Simulation summary

DFT-r2SCAN run on orthorhombic Ca2GaGe (Amm2, no. 38) finished: elastic shear modulus = 38.0 GPa, Young modulus = 90.0 GPa, Poisson ratio = 0.18, mass density = 3.64 g/cm^3, bulk modulus under hydrostatic loading = 47.2 GPa, universal elastic anisotropy (A_U) = 0.14
DFT-r2SCAN run on trigonal Zr2PdAu3Al2 (P3m1, no. 156) finished: elastic shear modulus = 57.7 GPa, Young modulus = 153 GPa, Poisson ratio = 0.33, mass density = 10.7 g/cm^3, bulk modulus under hydrostatic loading = 151 GPa, universal elastic anisotropy (A_U) = 0.25